First-principles data

formula; functional; remark; result
substitutional Sb on the Mo site in freestanding 2H-MoS₂ monolayer; rev-vdW-DF2; "a lower bound, as the guest's own compounds aren't counted; not checked against measurements"; "defect formation energy in the neutral charge state, Mo-rich limit, elemental solid Sb reference 5.68 eV; defect formation energy in the neutral charge state, S-rich limit, elemental solid Sb reference 3.01 eV"
free-standing 2H-WSe₂ monolayer containing F_Se next to V_Se in the opposite Se sublayer; rev-vdW-DF2; not checked against measurements; formation energy for charge state q = 0, with μ_Se from solid Se and the other species referenced to F₂ gas 1.94 eV